DFT results

| formula | space group | theory | unscreened free-electron (Drude) plasma energy [eV] | unscreened plasma energy (minimum over polarisation directions) [eV] | energy of the lowest plasmon mode [eV] | total solar absorptance of an opaque surface [%] | fraction of daylight transmitted by a 10-nm-thick film [%] | width of the photon-energy range with hyperbolic dispersion [eV] |
|---|---|---|---|---|---|---|---|---|
| Ga₈Cu₂Co₃ | No. 65 | r2SCAN meta-GGA | 4.76 | 4.41 | 15.06 | 41 | 26 | 0.00 |
| Al₂VTi | No. 123 | r2SCAN meta-GGA | 3.30 | 2.98 | 16.46 | 44 | 22 | 0.00 |